A substitutional oxygen atom ($\mathrm{O_{Ge}}$) in diamond-cubic Ge was studied in r2SCAN with HSE06 band edges (remark: an unsure finite-size correction; a charge may not be stable; not converged with the cell's size; spin-orbit coupling matters here, and is left out; a less sure level; this method missed its lab check), where its (-/2-) charge transition level above the VBM equals 0.61 eV and its (-/2-) charge transition level below the CBM equals 0.15 eV.